First-principles data

crystal & symmetry & case & method & energy relative to the R-3m order with 14% unlike pairs [meV/atom] \\
\hline
Mg4Zn3O7 & R-3m, no. 166 & R-3m order with 43% unlike pairs & BLYP & -4.962 \\